r2SCAN+rVV10 gives the etch step (*O)SiF3 + HF(g) → *OH + SiF4(g) (HF breaking the last Si-O back bond, with a neighbouring group of the surface as the proton's relay; once the site has reacted with 2 HF) on hydroxylated α-cristobalite SiO2(101) with 4.9 single silanols per nm² (1.63 nm² surface cell) a length of the new O-H bond in the product (shorter of two) of 0.96 Å and a length of the new O-H bond in the product (longer of two) of 0.98 Å.